Computed values

Crystal & Space group & Case & Method & Remark & Result \\
\hline
cubic strontium titanium oxide & Pm$\bar{3}$m & Co at the Sr position & r2SCAN & - & r$_{min}$(Co–O), charge state q = +3 1.77 Å; displacement of Co from the lattice site in charge state +3 1.18 Å; r$_{min}$(Co–O), charge state q = 0 2.05 Å; displacement of Co from the lattice site in charge state 0 0.97 Å; r$_{min}$(Co–O), charge state q = -1 2.06 Å; displacement of Co from the lattice site in charge state -1 1.05 Å \\
α-Ga2O3 & R-3c & Co on Ga's site & r2SCAN & this charge state isn't settled & r$_{min}$(Co–O), charge state q = +3 1.79 Å; displacement of Co from the lattice site in charge state +3 0.14 Å \\